Calculations on Al2PAs (P21/m, no. 11) with DFT (PBEsol) (remark: without LO-TO splitting) yield an ω_max(Γ) of 420 cm^-1.
With PET-OMat-S (machine-learned potential), we obtain for zinc blende mercury selenide (F-43m, no. 216) (+2% biaxial strain in the (110) plane, other dimensions held) an energy relative to the unstrained structure of 6.749 meV atom⁻¹ and a mean biaxial stress (tension positive) of 1.698 GPa.
With LAK, we obtain for LaTaNi2Ge2 (P-3m1, no. 164) a formation energy from the elements of -0.6 eV per atom.
Calculations on ZrRh3B (Pm-3m, no. 221) with DFT (PBEsol) yield a theoretical energy gap of 0.0 eV.
Calculations on Cu2In2STeSe2 (C2, no. 5) with HISS+SOC yield an electron effective mass of 0.13 m₀.
Calculations on V3TiC2Ge2 (P3m1, no. 156) with DFT (PBEsol) yield a volume of 12 Å³/atom.
With PET-OMAD-S (machine-learned potential), we obtain for α-diplatinum silicide (-1.2% biaxial strain in the (100) plane) (remark: without LO-TO splitting) an ω_max(Γ) of 351 cm^-1.
Calculations on ZrW2Mo5 (I4/mmm) with EAM (force field) yield a volume of 16 Å³/atom.
Calculations on Ba4Au (Pm-3m) with r²SCAN+D3(BJ)-ATM yield a volume of 56 Å³/atom.
Calculations on Ni2SnO4 (Fd-3m, no. 227) with HSE06 hybrid DFT (remark: not the ground state) yield a theoretical energy gap of 2.2 eV.
With PET-MAD-S 1.6+D3(BJ) (machine-learned potential), we obtain for Ca4TeSeF4 (Cmmm, no. 65) a volume of 18 Å³/atom.
Calculations on Ir2SbAsSe2 (P21) with WC yield a mh* (harmonic average over directions) of 0.438 m₀.